Q: What does DFT (r2SCAN) give for polar orthorhombic (Pca21) HfO2 with Si on 6.25% of the cation sites and uncompensated vacancies on 1.56% of the O sites (stress-free, one quasi-random Hf30Si2O63 cell, uniform polarization reversal through the tetragonal structure) (remark: not checked against measurements; the tetragonal structure is distorted)?
A: The ferroelectric switching barrier is 47.9 meV per formula unit, the energy difference between the reversed and initial states at fixed dopant positions is 18.3 meV per formula unit and the half the switched polarization along c is 42.1 μC/cm2.

Q: What does r²SCAN+rVV10 give for Pca2₁ ZrO2 with 6.25% Sc on cation sites, compensated by vacancies on 1.56% of O sites (Zr30Sc2O63 SQS (one configuration), (001) film strained biaxially by +1%, collective polarization reversal, o-t-o path) (remark: not checked against measurements)?
A: The ferroelectric switching barrier is 32.4 meV per formula unit, the energy difference between the reversed and initial states at fixed dopant positions is 4.4 meV per formula unit and the half the switched polarization along c is 46.3 μC/cm2.

Q: What does r²SCAN+rVV10 give for Sc-doped wurtzite GaN with Sc on 12.5% of cation sites (0 GPa, one Ga42Sc6N48 quasirandom supercell, lowest of the unconstrained ferroelectric switching paths found, 48 formula units) (remark: not checked against measurements)?
A: The ferroelectric switching barrier is 106.4 meV per formula unit.

Task: estimate the r²SCAN+rVV10 result for polar orthorhombic (Pca21) ZrO2 with Ti on 6.25% of the cation sites (Zr30Ti2O64 SQS (one configuration), (001) film strained biaxially by 0%, collective polarization reversal, o-t-o path) (remark: not checked against measurements).
Answer: ferroelectric switching barrier 41.2 meV per formula unit, energy difference between the reversed and initial states at fixed dopant positions 2.7 meV per formula unit and half the switched polarization along c 52.6 μC/cm2

Q: What does HSE06 on r²SCAN+rVV10 geometries give for wurtzite AlN with Sc on 33.3% of the cation sites, with the dopants confined to every second basal plane (stress-free, Al32Sc16N48 cell, uniform polarization reversal through the layered hexagonal structure) (remark: not checked against measurements)?
A: The ferroelectric switching barrier is 101.1 meV per formula unit.

Q: What does HSE06 on r²SCAN+rVV10 geometries give for Pca2₁ HfO2 with 3.12% Sr on cation sites, compensated by vacancies on 1.56% of O sites (Hf31SrO63 SQS (one configuration), (001) film strained biaxially by -2%, collective polarization reversal, o-t-o path) (remark: not checked against measurements; the tetragonal structure is distorted)?
A: The ferroelectric switching barrier is 72.4 meV per formula unit.

Task: estimate the DFT-LDA result for Hf0.5Zr0.5O2 (polar orthorhombic, No. 29) doped with Sc and Ta on 6.25% and 6.25% of the cation sites respectively (stress-free, single Hf14Zr14Sc2Ta2O64 special quasirandom structure, collective polarization reversal through the nonpolar tetragonal intermediate) (remark: not checked against measurements).
Answer: ferroelectric switching barrier 59.2 meV per formula unit, energy difference between the reversed and initial states at fixed dopant positions -1.2 meV per formula unit and half the switched polarization along c 57.1 μC/cm2

Q: What does HSE06 on r²SCAN+rVV10 geometries give for polar orthorhombic ZrO2 (space group Pca2_1) with 3.12% of the cations replaced by Gd and 1.56% of the anions replaced by F (stress-free, single Zr31GdO63F special quasirandom structure, collective polarization reversal through the nonpolar tetragonal intermediate) (remark: not checked against measurements)?
A: The ferroelectric switching barrier is 39.4 meV per formula unit.

Task: estimate the HSE06 on r²SCAN+rVV10 geometries result for (Mg, Ta)-codoped w-AlN with Mg on 25% and Ta on 12.5% of cation sites ((0001) thin film, in-plane biaxial strain +2%, one Al30Mg12Ta6N48 quasirandom supercell, homogeneous ferroelectric switching along the path through the planar h-BN-like configuration) (remark: not checked against measurements).
Answer: ferroelectric switching barrier 107.4 meV per formula unit

Q: What does HSE06 on r²SCAN+rVV10 geometries give for Y-doped wurtzite GaN with Y on 33.3% of cation sites ((0001) thin film, in-plane biaxial strain +3%, one Ga32Y16N48 quasirandom supercell, homogeneous ferroelectric switching along the path through the planar h-BN-like configuration) (remark: not checked against measurements)?
A: The ferroelectric switching barrier is 225.8 meV per formula unit.

Q: What does DFT-LDA give for Pca2₁ ZrO2 with 6.25% Ni on cation sites, compensated by vacancies on 3.12% of O sites (0 GPa, one Zr30Ni2O62 quasirandom supercell, lowest of the unconstrained ferroelectric switching paths found, 32 formula units) (remark: not checked against measurements)?
A: The ferroelectric switching barrier is 12.9 meV per formula unit.

Q: What does r²SCAN+rVV10 give for polar orthorhombic (Pca21) HfO2 with Ce on 6.25% of the cation sites ((001) film at -2% biaxial strain, one quasi-random Hf30Ce2O64 cell, uniform polarization reversal with the polar and spacer layers swapping roles) (remark: not checked against measurements)?
A: The ferroelectric switching barrier is 74.3 meV per formula unit, the energy difference between the reversed and initial states at fixed dopant positions is 0.0 meV per formula unit and the half the switched polarization along c is 57.4 μC/cm2.

Q: What does DFT-LDA give for wurtzite AlN with Cr on 8.33% of the cation sites (stress-free, one quasi-random Al44Cr4N48 cell, lowest unconstrained path found for polarization reversal in 48 formula units) (remark: not checked against measurements)?
A: The ferroelectric switching barrier is 86.9 meV per formula unit.

Q: What does HSE06 on r²SCAN+rVV10 geometries give for wurtzite AlN with Y on 8.33% of the cation sites, with the dopants filling whole columns along c (stress-free, Al44Y4N48 cell, uniform polarization reversal through the layered hexagonal structure) (remark: not checked against measurements)?
A: The ferroelectric switching barrier is 279.1 meV per formula unit.

Task: estimate the HSE06 on r²SCAN+rVV10 geometries result for (Mg, Si)-codoped w-GaN with Mg on 25% and Si on 25% of cation sites (0 GPa, one Ga24Mg12Si12N48 quasirandom supercell, lowest of the unconstrained ferroelectric switching paths found, 48 formula units) (remark: not checked against measurements).
Answer: ferroelectric switching barrier 104.1 meV per formula unit

Q: What does HSE06 on r²SCAN+rVV10 geometries give for wurtzite AlN with La on 16.7% of the cation sites, with the dopants confined to every second basal plane (stress-free, Al40La8N48 cell, lowest unconstrained path found for polarization reversal in 48 formula units) (remark: not checked against measurements)?
A: The ferroelectric switching barrier is 55.8 meV per formula unit.

Q: What does r²SCAN+rVV10 give for HfO2 (Pca2₁) ((011) film, equibiaxial strain -1%, lowest known unconstrained path from this search for polarization switching in 32 f.u.) (remark: not checked against measurements)?
A: The ferroelectric switching barrier is 36.7 meV per formula unit.

Task: estimate the DFT (r2SCAN) result for polar orthorhombic (Pca21) Hf0.5Zr0.5O2 with Ce on 6.25% of the cation sites ((001) film at -1% biaxial strain, one quasi-random Hf15Zr15Ce2O64 cell, uniform polarization reversal with the polar and spacer layers swapping roles) (remark: not checked against measurements).
Answer: ferroelectric switching barrier 52.3 meV per formula unit, energy difference between the reversed and initial states at fixed dopant positions -0.4 meV per formula unit and half the switched polarization along c 52.6 μC/cm2

Q: What does DFT-LDA give for Pca2_1 HfO2:Sc with 6.25% Sc on the cation sublattice and 1.56% compensating plus 1.56% uncompensated V_O on the O sublattice (0 GPa, one Hf30Sc2O62 quasirandom supercell, lowest of the unconstrained ferroelectric switching paths found, 32 formula units) (remark: not checked against measurements; a path that begins at a vacancy wasn't tried)?
A: The ferroelectric switching barrier is 49.1 meV per formula unit.

Task: estimate the HSE06 on r²SCAN+rVV10 geometries result for Pca2₁ Hf0.5Zr0.5O2 with 12.5% Sc on cation sites, compensated by vacancies on 3.12% of O sites (0 GPa, one Hf14Zr14Sc4O62 quasirandom supercell, lowest of the unconstrained ferroelectric switching paths found, 32 formula units) (remark: not checked against measurements).
Answer: ferroelectric switching barrier 21.0 meV per formula unit

Q: What does HSE06 on r²SCAN+rVV10 geometries give for Y-doped wurtzite AlN with Y on 16.7% of cation sites ((0001) thin film, in-plane biaxial strain -1%, one Al40Y8N48 quasirandom supercell, homogeneous ferroelectric switching along the path through the planar h-BN-like configuration) (remark: not checked against measurements)?
A: The ferroelectric switching barrier is 456.6 meV per formula unit.

Q: What does HSE06 on r²SCAN+rVV10 geometries give for polar orthorhombic (Pca21) ZrO2 with Ce on 6.25% of the cation sites (Zr30Ce2O64 SQS (one configuration), (001) film strained biaxially by -3%, collective polarization reversal, o-t-o path) (remark: not checked against measurements)?
A: The ferroelectric switching barrier is 31.6 meV per formula unit.

Q: What does DFT-LDA give for Gd-doped wurtzite Al0.67Sc0.33N with Gd on 16.7% of cation sites (0 GPa, one Al24Sc16Gd8N48 quasirandom supercell, lowest of the unconstrained ferroelectric switching paths found, 48 formula units) (remark: not checked against measurements)?
A: The ferroelectric switching barrier is 43.0 meV per formula unit.

Q: What does DFT (r2SCAN) give for wurtzite Al0.67Sc0.33N with Ga on 8.33% of the cation sites ((0001) film at 0% biaxial strain, one quasi-random Al28Sc16Ga4N48 cell, uniform polarization reversal through the layered hexagonal structure) (remark: not checked against measurements)?
A: The ferroelectric switching barrier is 256.0 meV per formula unit and the energy difference between the reversed and initial states at fixed dopant positions is 2.0 meV per formula unit.